Simulation summary

formula & symmetry & method & remark & result & measured \\
\hline
RbAcPdO3 & C2/m, #12 & HSE06 & - & calculated least direct gap 2.45 eV; calculated band gap with spin-orbit coupling 1.92 eV; calculated least direct gap with spin-orbit coupling 2.44 eV & - \\
C16H13ClO2S & P-1 & HSE06 & - & calculated least direct gap 3.48 eV; calculated band gap with spin-orbit coupling 3.48 eV & - \\
CuCoMnO4 & P4122, #91 & HSE06 & - & calculated least direct gap 0.95 eV & - \\
aluminium phosphate & P21, #4 & r²SCAN & - & calculated least direct gap 6.29 eV & - \\
Yb2RhIrO6 & C2/m, #12 & HSE06 & - & calculated least direct gap 2.00 eV & - \\
FrLi2As & Pmmn, #59 & r2SCAN+rVV10 & - & calculated least direct gap 0.74 eV; calculated band gap with spin-orbit coupling 0.74 eV; calculated least direct gap with spin-orbit coupling 0.74 eV & - \\
C13H10N4O & P-1, #2 & r2SCAN+rVV10 & - & calculated least direct gap 2.40 eV & - \\
Ca2VF8 & C2/m, #12 & HSE06 & - & calculated least direct gap 3.69 eV & - \\
Rb3PmEr2S6 & C2/m, #12 & HSE06 & 4f levels left out & calculated least direct gap 3.57 eV & - \\
Ba2CuIrO6 & I4/mmm, #139 & r²SCAN & - & calculated least direct gap 0.57 eV; calculated band gap with spin-orbit coupling 0.40 eV & - \\
BaCuF4 & I4/mcm & HSE06 & - & calculated least direct gap 5.53 eV & - \\
CsPbPdCl6 & C2 & HSE06 & - & calculated least direct gap 2.11 eV & - \\
CaErO(BO3) & Pnma & HSE06 & 4f levels left out & calculated least direct gap 6.09 eV & - \\
cesium copper trichloride & P6122, #178 & HSE06 & - & calculated least direct gap 2.77 eV & CsCuCl3 (hexagonal, P6122): optical gap 2.2 eV (film, 298 K, direct, UV-Vis Tauc plot) \\
C17H14N2O2 & P-1, #2 & r2SCAN+rVV10 & - & calculated least direct gap 2.65 eV & - \\
CeMgInBr6 & P-31c, #163 & r2SCAN+U & - & calculated least direct gap 2.13 eV & - \\
C4H18Cl3GdN6O8 & C2/c, #15 & HSE06 & - & calculated least direct gap 6.22 eV & - \\
KLi2CeBr6 & R3, #146 & HSE06 & - & calculated least direct gap 4.84 eV & - \\
CrP2O8 & C2/c, #15 & HSE06 & - & calculated least direct gap 2.01 eV & - \\
CeEuCoH6 & F-43m, #216 & HSE06 & - & calculated least direct gap 0.77 eV & - \\
KFeAlF6 & C2/c & HSE06 & - & calculated least direct gap 4.32 eV & - \\
Na3Ag5F8 & R-3m, #166 & HSE06 & - & calculated least direct gap 1.88 eV; calculated band gap with spin-orbit coupling 1.84 eV & - \\
KPbCeBr6 & P-31c, #163 & HSE06 & - & calculated least direct gap 4.83 eV & - \\
K2NpGeS4 & P2/m, #10 & r2SCAN+rVV10 & - & calculated least direct gap 1.02 eV; calculated band gap with spin-orbit coupling 0.92 eV & - \\